* Cu7Zn2Ga2(010) surface (Imm2), 16.2 Å slab: r²SCAN density of states within about 0.2 eV of the Fermi level 0.280 states/eV per atom
* Hf2ZrTaSi2 (Fmm2): HSE06 density of states within about 0.2 eV of the Fermi level 0.338 states/eV per atom
* Ga5As3Sb2 (I-4m2), (100) surface, 6.2 Å film: HSE06 calculated smallest direct gap 0.907 eV [measured: GaAs0.6Sb0.4 (alloy, F-43m): band gap = 0.95 eV (298 K, E0 transition; flash-evaporated films and bulk samples, optical measurement)]
* BaAlSiF(101) surface (P4/nmm), 11.5 Å slab: HSE12+SOC electron affinity 3.63 eV